Calculated properties

| Formula | Space group | System | Method | Remark | Result |
|---|---|---|---|---|---|
| Y6N5F | C2/m | (010) surface, 15.5 Å film | HSE06 | - | calculated bandgap energy 0.00 eV |
| monoclinic ordered Mg0.5Cd0.5Sn2O3 | Cm | neutral V_O defect (next to 1 Mg and 3 Sn), 36-atom cell, chemical potentials of the pure elements | HSE06+D3(BJ) | doubtful: it includes the strain energy of another functional's geometry | E_form 4.49 eV |
| orthorhombic NiSn2 | Pnma | - | HSE06 | doubtful: it includes the strain energy of another functional's geometry | heat of formation -0.12 eV atom⁻¹ |
| Ca2PdIn | P4/mmm | Pb substituting for In, 1 in 8 | SevenNet-0 (machine-learned potential) | doubtful: it relaxed to a cell whose proportions differ from the given one's by over 8% | substitution energy -0.02 eV |